Compound; Symmetry; Case; Functional; Remark; Result
decomposition of surface-bound MoO2F2 to surface-bound MoOF2 and oxygen adatom on Mo(110); -; -; r²SCAN+rVV10//rev-vdW-DF2; "the same calculation in rev-vdW-DF2 missed its lab check; it probably has a faster way to split"; "activation barrier from the adsorbed reactant 0.19 eV; energy of the transition state relative to the gas-phase reactant -4.35 eV"
NiPdAs; P-62m; r2SCAN structure; r2SCAN; -; "product ρλ of resistivity and mean free path (constant mean free path, along a) 13.2 ×10⁻¹⁶ Ω m²; product ρλ of resistivity and mean free path (constant mean free path, along c) 11.8 ×10⁻¹⁶ Ω m²; product ρλ of resistivity and mean free path (constant mean free path, from the conductivity's mean over directions) 12.7 ×10⁻¹⁶ Ω m²"
alpha-quartz SiO2; P3221; vacancy of Si next to interstitial H, charge 0, spin 1/2, about C1 symmetry; HSE06; -; "net spin on all the H atoms 0.00 electrons; net spin on all the O atoms 1.00 electrons; net spin on all the Si atoms 0.01 electrons"
In2S3/In2S3 bilayer with α-In2Se3-type layers, octahedral sides outward and stacking sequence AcBbA BcCaB; -; stacking listed bottom to top, anions in uppercase, under an out-of-plane electric field D/ε0, positive pointing up, fixed atomic positions, step = top minus bottom vacuum potential, excluding the drop of the applied field itself; rev-vdW-DF2; not checked against measurements; "electrostatic potential step at -2 V/nm -3156.3 mV; electrostatic potential step at -1 V/nm -1572.5 mV; electrostatic potential step at -0.4 V/nm -622.6 mV; electrostatic potential step at 0 V/nm 10.6 mV; electrostatic potential step at 0.4 V/nm 643.9 mV; electrostatic potential step at 1 V/nm 1593.6 mV"
BH3 on a (2×2)-O overlayer at fcc hollows on Ir(111), θ_O = 1/4 ML; -; associative (non-dissociative) adsorption at 0.98 nm⁻²; vdW-DF2; at best metastable, as a reacted form is lower in r2SCAN+rVV10; shortest bond from adsorbate B to surface Ir 2.13 Å
HBr on amorphous HfO2 with 6.7 OH/nm²; -; associative (non-dissociative) adsorption at 0.84 nm⁻²; RPA@PBEsol//r²SCAN+rVV10; "not checked against measurements; one small patch, and a learned potential made the glass; at best metastable, as a reacted form is lower in r2SCAN+rVV10"; adsorption energy (negative if bound) -0.33 eV
BBB surface species on a TaSi2(10-12) slab with silicon termination; -; -; r²SCAN+rVV10//rev-vdW-DF2; "the same calculation in rev-vdW-DF2 missed its lab check; the surface itself rearranges"; formation energy (against BH3(g) and H2(g)) -2.54 eV
silicon-I; -; C–vacancy pair, charge -1, spin 1/2, about Cs symmetry, nucleus: Si with 4 Si at 2.36 Å, 3.8 Å from the atom with the most spin; DD-PBE0 on HSE06 geometries; -; net spin on the atom (in its Voronoi cell) 0.037 electrons
gas-phase reaction AlMe2(OiPr) → AlMe2(OH) + propene; -; -; PBE0-D3(BJ); not checked against measurements; "activation enthalpy at 298 K (one step) 257.6 kJ/mol; activation entropy at 298 K and 1 bar (one step) 5 J/(mol K)"
C5H5 adsorbed on the Co/Si-terminated CoSi(100) surface; -; cell cross-section 1.17 nm^2; r²SCAN+rVV10//rev-vdW-DF2; "not checked against measurements; the slab's lower magnetic state isn't used"; "mean formation energy per adsorbate (0.9 per nm², against CH4(g) and H2(g)) 5.42 eV; mean formation energy per adsorbate (1.7 per nm², against CH4(g) and H2(g)) 5.45 eV; mean formation energy per adsorbate (2.6 per nm², against CH4(g) and H2(g)) 5.57 eV; mean formation energy per adsorbate (3.4 per nm², against CH4(g) and H2(g)) 5.75 eV; mean formation energy per adsorbate (4.3 per nm², against CH4(g) and H2(g)) 6.10 eV; mean formation energy per adsorbate (5.1 per nm², against CH4(g) and H2(g)) 6.63 eV"
breakdown of SiH3SiH2 already adsorbed on ruthenium (10-15) into SiH3* and SiH2*; -; -; r²SCAN+rVV10//rev-vdW-DF2; "not checked against measurements; an adsorbate has partly split"; reaction energy (each species adsorbed separately) -0.57 eV
gas-phase dissociative ionization e⁻ + Hf(NMe2)3(OH) → Hf(NMe2)2(OH)⁺ + NMe2 + 2 e⁻; -; -; PBE0-D3(BJ)//ωB97X-D3(BJ); not checked against measurements; thermochemical threshold energy at 0 K 9.48 eV
gas-phase dissociation GaMe2(NCO) → GaMe(NCO) + CH3; -; -; r²SCAN-D4//ωB97X-D3(BJ); not checked against measurements; bond dissociation energy at 0 K 2.95 eV
tetragonal HfSiO4 (hafnium silicate); #141; vacant O site, μ_tot(q = +2) = 0 μB, μ_tot(q = +1) = 1 μB; HISS; "one charge is never the lowest (negative U); one vibration describes it poorly; such barriers missed their lab check, and real ones can be far lower"; "classical capture barrier from the configuration-coordinate curves (hole capture at charge +1) 0.60 eV; Marcus capture barrier (hole capture at charge +1) 0.32 eV"
Zr-doped polar orthorhombic HfO2 (Pca2₁) with Zr on 50% of cation sites; -; stress-free, one Hf16Zr16O64 SQS, monodomain, 1 = long axis, 3 = polarization direction with fluorite as the nonpolar reference; r²SCAN+rVV10; not checked against measurements; "piezoelectric constant d33 -2.4 pm/V; piezoelectric constant d31 -2.4 pm/V; piezoelectric constant d32 -2.4 pm/V; piezoelectric constant d15 -2.5 pm/V; piezoelectric constant d24 7.3 pm/V; piezoelectric constant d33,f of a clamped film (along c) -3.89 pm/V"
InGaZnO4 (amorphous, quench rate = 3 K/ps); -; "O atom (bonded to 2 In, 1 Ga and 1 Zn; to 2 In and 1 Zn without the defect; 2.82 Å from the defect) at an O vacancy holding two H (charge +2; as one H on metal and a hydroxyl; the missing O was bonded to 3 In and 1 Zn; nearest metals In at 2.1 Å, In at 2.1 Å, In at 2.6 Å, Zn at 2.7 Å and Ga at 3.2 Å)"; LAK on r²SCAN geometries; "such values missed their lab check; a learned potential made the glass"; quadrupole coupling C_Q of ¹⁷O -3.26 MHz
In-Ga-O in the amorphous phase (In:Ga at. ratio 1:2); -; O atom (bonded to 1 In and 2 Ga at 1.80 to 2.31 Å), defect-free, melt-quenched sample 2; LAK on r²SCAN geometries; "such values missed their lab check; a learned potential made the glass; the sign means little, as η is near 1"; quadrupole coupling C_Q of ¹⁷O 5.31 MHz
Cu5Sn2S7; C2; r2SCAN structure, axes b < c < a; HSE06; -; product ρλ of resistivity and mean free path (constant mean free path, from the conductivity's mean over directions) 36.7 ×10⁻¹⁶ Ω m²
Ba,Nb-codoped polar orthorhombic ZrO2 (Pca2₁) with 3.12% Ba and 6.25% Nb on the cation sites; -; zero stress, one Zr29Nb2BaO64 special quasirandom structure (SQS); HSE06; not checked against measurements; "Hill bulk modulus 180 GPa; Hill shear modulus 98 GPa"
gaseous PEt⁻; -; doublet, anion of: ethylphosphorus; ωB97X-D3(BJ); -; "Hirshfeld charge on the P atom -0.66 e; Hirshfeld charge on the ethyl ligand -0.34 e; Hirshfeld spin population on the P atom 0.90; Hirshfeld spin population on the ethyl ligand 0.10"
the gas-phase ion-pair formation e⁻ + GeMe(OMe) → GeMe⁺ + OCH3⁻ + e⁻; -; -; CCSD(T)//ωB97X-D3(BJ); not checked against measurements; thermochemical threshold energy at 0 K 9.41 eV
pair of neutral Co and Rh atoms in vacuum; -; lowest-energy state found, separate α and β spatial orbitals; scalar-relativistic r²SCAN; -; "net number of unpaired spins (0.3 Å apart) 2; net number of unpaired spins (0.35 Å apart) 2; net number of unpaired spins (0.4 Å apart) 2; net number of unpaired spins (0.45 Å apart) 2; net number of unpaired spins (0.5 Å apart) 2; net number of unpaired spins (0.6 Å apart) 2"
In-Ga-Zn oxide (amorphous, 1:4:1 metal atomic ratio); -; "metal with a share of the trapped electrons at an O vacancy holding one H (charge -1; with two electrons trapped on metals)"; r2SCAN; "such values missed their lab check, which had only other elements; a learned potential made the glass; some sites include a lasting rearrangement of the glass; most sites are probably less stable than at charge +1"; "size of the quadrupole coupling C_Q of ¹¹⁵In (mean over 4 sites where that is In) 304 MHz; size of the quadrupole coupling C_Q of ¹¹⁵In (lowest of 4 sites where that is In) 151 MHz; size of the quadrupole coupling C_Q of ¹¹⁵In (highest of 4 sites where that is In) 511 MHz; scatter (1σ) of the size of the quadrupole coupling C_Q of ¹¹⁵In (over 4 sites where that is In) 150 MHz"
elementary step Ti(CH3)Cl3* + AlCl2* → Ti(CH3)Cl2* + AlCl3* on the Al-terminated (110) surface of γ-TiAl; -; -; rev-vdW-DF2; this method missed its lab check; activation barrier from the separately adsorbed reactants 0.38 eV